{"formula": "FePt₂Ni", "sg": "#123", "case": "+2% biaxial strain in the (110) plane", "xc": "DFT (r2SCAN)", "total magnetic moment per atom [μ_B/atom]": 1.28}
{"formula": "Sc₂Ni₂N₃I₃", "sg": "#187", "xc": "DFT (r2SCAN)", "total magnetic moment per atom [μ_B/atom]": 0.33}
{"formula": "Mn₂PBr", "sg": "#8", "case": "on the lattice of Mn2PCl", "xc": "hybrid DFT (HSE06)", "total magnetic moment per atom [μ_B/atom]": 0.00}
{"formula": "LaVBi₃", "sg": "#57", "xc": "DFT-PBE", "total magnetic moment per atom [μ_B/atom]": 0.00}
{"formula": "FeS", "sg": "#129", "xc": "DFT (r2SCAN)", "remark": "not the ground state; doubtful: it relaxed to a cell whose proportions differ from the given one's by over 8%", "total magnetic moment per atom [μ_B/atom]": 1.90}
{"formula": "MnFePd₃Ni₃", "sg": "#115", "case": "-0.5% biaxial strain in the (001) plane", "xc": "DFT-PBEsol", "total magnetic moment per atom [μ_B/atom]": 1.21}
{"formula": "Mn", "sg": "#229", "xc": "DFT (LDA)", "total magnetic moment per atom [μ_B/atom]": 0.30}
{"formula": "WCrTe₄", "sg": "#187", "case": "+2.4% biaxial strain in the (0001) plane", "xc": "optB88-vdW", "total magnetic moment per atom [μ_B/atom]": 0.35}